DFT results

Calculations on a Zn atom (bonded to 4 O and 1 H; to 4 O without the defect; 2.22 Å from the defect) at interstitial H (charge -1; as H on metal; nearest metals Zn at 1.8 Å, Ga at 1.8 Å, Zn at 2.2 Å, Zn at 2.5 Å and Zn at 2.7 Å) in amorphous In-Ga-Zn oxide (In:Ga:Zn = 1:1:4) with HSE06 on r2SCAN geometries (remark: such values missed their lab check; a learned potential made the glass; usually not the lowest form at this charge) yield a ⁶⁷Zn quadrupole coupling constant (C_Q) of -11.2 MHz.
Calculations on a Zn atom (bonded to 4 O; 3.59 Å from the defect) at an O vacancy (charge 0; the missing O was bonded to 2 In and 2 Zn; nearest metals In at 1.2 Å, Zn at 2.0 Å, In at 2.5 Å, Zn at 2.7 Å and Zn at 3.6 Å) in a-In-Zn-O (cation ratio In:Zn = 1:5) with HSE06 on r2SCAN geometries (remark: such values missed their lab check; a learned potential made the glass) yield a ⁶⁷Zn quadrupole coupling constant (C_Q) of -18.3 MHz.
Calculations on a Zn atom (bonded to 4 O; 3.35 Å from the defect) at an O vacancy with one H 3.0 Å away (charge -1; as H on metal; the missing O was bonded to 1 Ga and 2 Zn; the metals nearest to the vacant site are Ga at 1.6 Å, Zn at 1.7 Å, Zn at 2.0 Å, Zn at 3.0 Å and Zn at 3.2 Å) in amorphous In-Ga-Zn oxide (In:Ga:Zn = 5:1:3) with DFT-r2SCAN (remark: such values missed their lab check; a learned potential made the glass; it may ionize in a larger cell; metals trap two of the electrons, and in HSE06 such forms are almost never as stable as charge +1) yield a ⁶⁷Zn quadrupole coupling constant (C_Q) of 16.8 MHz and a quadrupole asymmetry parameter η of 0.39.
Calculations on a Zn atom (bonded to 4 O; 3.87 Å from the defect) at an O vacancy holding two H (charge 0; as two H on metals; the missing O was bonded to 4 Zn; nearest metals Zn at 1.6 Å, Zn at 1.8 Å, Zn at 2.3 Å, Zn at 2.6 Å and Zn at 3.4 Å) in a-Ga-Zn-O (cation ratio Ga:Zn = 1:2) with DFT-r2SCAN (remark: such values missed their lab check; a learned potential made the glass) yield a ⁶⁷Zn quadrupole coupling constant (C_Q) of 27.0 MHz and a quadrupole asymmetry parameter η of 0.07.
Calculations on a Zn atom (bonded to 4 O at 1.92 to 2.04 Å) in a-InGaZnO4 (cooling rate 3 K/ps) (no defects, quench #6) with r2SCAN with semicore states (remark: such values missed their lab check; a learned potential made the glass) yield a ⁶⁷Zn quadrupole coupling constant (C_Q) of 16.7 MHz.
With HSE06 on r2SCAN geometries, we obtain for a Zn atom (with a share of the trapped electrons; neighbours O at 1.90, 1.94 and 2.19 Å; nearest metal In at 2.72 Å; 1.76 Å from the defect) at an O vacancy with one H 3.8 Å away (charge -1; as H on metal; the missing O was bonded to 3 In and 1 Zn; the metals nearest to the vacant site are Zn at 1.8 Å, In at 1.8 Å, In at 2.2 Å, Zn at 2.9 Å and In at 3.2 Å) in a-In-Zn-O (cation ratio In:Zn = 2:1) (remark: such values missed their lab check; a learned potential made the glass; it may ionize in a larger cell; metals trap two of the electrons, and in HSE06 such forms are almost never as stable as charge +1) a ⁶⁷Zn quadrupole coupling constant (C_Q) of 27.2 MHz and a quadrupole asymmetry parameter η of 0.61.
Calculations on a Zn atom (bonded to 4 O at 1.97 to 2.15 Å) in a-In-Zn-O (cation ratio In:Zn = 1:1) (no defects, quench #6) with r2SCAN with semicore states (remark: such values missed their lab check; a learned potential made the glass) yield a ⁶⁷Zn quadrupole coupling constant (C_Q) of 22.7 MHz.
Calculations on a Zn atom (bonded to 5 O; 3.50 Å from the defect) at interstitial H (charge -1; as H on metal; nearest metals Ga at 1.7 Å, Zn at 1.7 Å, Ga at 2.4 Å, In at 2.9 Å and In at 2.9 Å) in amorphous multicomponent oxide with In, Ga and Zn cations in a mole ratio of 3:2:1 with HSE06 on r2SCAN geometries (remark: such values missed their lab check; a learned potential made the glass; usually not the lowest form at this charge) yield a ⁶⁷Zn quadrupole coupling constant (C_Q) of 4.9 MHz.
Calculations on a Zn atom (bonded to 4 O; 2.92 Å from the defect) at interstitial H (charge -1; as a hydroxyl; nearest metals Zn at 2.4 Å, In at 2.4 Å, Zn at 2.4 Å, In at 2.5 Å and Zn at 2.9 Å) in amorphous In-Ga-Zn oxide (In:Ga:Zn = 5:1:6) with HSE06 on r2SCAN geometries (remark: such values missed their lab check; a learned potential made the glass; the structure isn't a minimum in HSE06; it may ionize in a larger cell; metals trap two of the electrons, and in HSE06 such forms are almost never as stable as charge +1) yield a ⁶⁷Zn quadrupole coupling constant (C_Q) of -16.7 MHz.
With LAK on r2SCAN geometries, we obtain for a Zn atom (bonded to 4 O at 1.96 to 2.05 Å) in amorphous In-Zn oxide (In:Zn = 1:2) (defect-free, quenched sample 3) (remark: such values missed their lab check; a learned potential made the glass) a ⁶⁷Zn quadrupole coupling constant (C_Q) of 12.0 MHz.
Calculations on a Zn atom (bonded to 4 O; 3.83 Å from the defect) at an O vacancy (charge +2; the missing O was bonded to 1 Ga and 2 Zn; nearest metals Zn at 2.2 Å, Zn at 2.3 Å, Ga at 2.7 Å, Ga at 3.1 Å and Zn at 3.3 Å) in amorphous Ga-Zn oxide (Ga:Zn = 1:5) with DFT-r2SCAN (remark: such values missed their lab check; a learned potential made the glass; includes a lasting rearrangement of the glass) yield a ⁶⁷Zn quadrupole coupling constant (C_Q) of 23.6 MHz and a quadrupole asymmetry parameter η of 0.20.
Calculations on a Zn atom (bonded to 4 O; 3.71 Å from the defect) at an O vacancy holding one H (charge +1; as H on metal; the missing O was bonded to 1 In and 3 Zn; nearest metals Zn at 1.8 Å, In at 2.1 Å, Zn at 2.5 Å, Zn at 2.6 Å and Zn at 2.9 Å) in a-In-Zn-O (cation ratio In:Zn = 1:3) with DFT-r2SCAN (remark: such values missed their lab check; a learned potential made the glass) yield a ⁶⁷Zn quadrupole coupling constant (C_Q) of 17.5 MHz and a quadrupole asymmetry parameter η of 0.78.
With DFT-r2SCAN, we obtain for a Zn atom (bonded to 5 O; to 4 O without the defect; 3.44 Å from the defect) at interstitial H (charge -1; as H on metal; nearest metals Ga at 1.6 Å, In at 1.9 Å, Zn at 2.7 Å, Zn at 3.0 Å and Ga at 3.2 Å) in amorphous In-Ga-Zn oxide (In:Ga:Zn = 2:1:3) (remark: such values missed their lab check; a learned potential made the glass; usually not the lowest form at this charge) a ⁶⁷Zn quadrupole coupling constant (C_Q) of 13.5 MHz and a quadrupole asymmetry parameter η of 0.78.
With r2SCAN with semicore states, we obtain for a Zn atom (bonded to 4 O at 1.94 to 2.03 Å) in amorphous multicomponent oxide with In, Ga and Zn cations in a mole ratio of 10:1:1 (no defects, quench #5) (remark: such values missed their lab check; a learned potential made the glass) a ⁶⁷Zn quadrupole coupling constant (C_Q) of 19.9 MHz.
Calculations on a Zn atom (bonded to 4 O and 1 H; to 4 O without the defect; 1.85 Å from the defect) at an O vacancy holding one H (charge +1; as H on metal; the missing O was bonded to 2 Ga and 2 Zn; nearest metals Zn at 1.8 Å, Ga at 1.9 Å, Ga at 2.4 Å, Zn at 2.4 Å and Ga at 3.5 Å) in amorphous multicomponent oxide with In, Ga and Zn cations in a mole ratio of 1:3:6 with DFT-r2SCAN (remark: such values missed their lab check; a learned potential made the glass) yield a ⁶⁷Zn quadrupole coupling constant (C_Q) of -16.5 MHz and a quadrupole asymmetry parameter η of 0.50.
With DFT-r2SCAN, we obtain for a Zn atom (bonded to 3 O; to 4 O without the defect; 2.50 Å from the defect) at an O vacancy holding two H (charge +2; as one H on metal and a hydroxyl; the missing O was bonded to 1 Ga and 2 Zn; nearest metals Ga at 1.9 Å, Zn at 2.0 Å, Zn at 2.5 Å, Ga at 3.3 Å and Zn at 3.4 Å) in amorphous multicomponent oxide with In, Ga and Zn cations in a mole ratio of 1:1:2 (remark: such values missed their lab check; a learned potential made the glass) a ⁶⁷Zn quadrupole coupling constant (C_Q) of 51.2 MHz and a quadrupole asymmetry parameter η of 0.57.